DFT results

- Zr5Ru3 (P4/mmm): r2SCAN meta-GGA bare Drude plasma energy 3.84 eV, lowest unscreened intraband plasma energy over electric-field directions 2.06 eV, lowest plasmon frequency 13.08 eV, absorptance averaged over the solar spectrum in the opaque limit 42 %, VLT (10 nm film) 16 %, hyperbolic spectral bandwidth Δ(ħω) 0.00 eV
- SrCeV2O8 (I-4m2): r2SCAN meta-GGA valence-band separation E_v1 − E_v2 0.04 eV
- U2Ti (P6/mmm): r2SCAN meta-GGA absorption cross section per unit volume of a small sphere in water from 400 to 700 nm 7.5 μm²/μm³, absorption cross section per unit volume of a small sphere in water from 700 to 1350 nm 2.4 μm²/μm³
- CaCoTe2O8 (Cmmm): r2SCAN+U θ_CW -17 K
- EuMgH4 (Cmc2_1): r2SCAN meta-GGA magnetic polarization J 1.16 T
- Ca2Zn3Ga2 (C2/m): r2SCAN meta-GGA ε_2 at 0.5 eV excluding the intraband (Drude) term 59, ε_2 at 0.75 eV excluding the intraband (Drude) term 39, ε_2 at 1 eV excluding the intraband (Drude) term 35, ε_2 at 1.25 eV excluding the intraband (Drude) term 29, ε_2 at 1.5 eV excluding the intraband (Drude) term 27, ε_2 at 2 eV excluding the intraband (Drude) term 19
- CaBiRuO6 (P-31c): r2SCAN + spin-orbit coupling magnetocrystalline anisotropy K 1.68 MJ/m³, E_MAE 1.3 meV per magnetic atom
- ZrTi5N6 (C2/m): r2SCAN meta-GGA PDOS(E_F) of zirconium 4d orbitals per eV per atom of Zr 0.33, PDOS(E_F) of titanium 3d orbitals per eV per atom of Ti 0.78, PDOS(E_F) of nitrogen 2p orbitals per eV per atom of N 0.11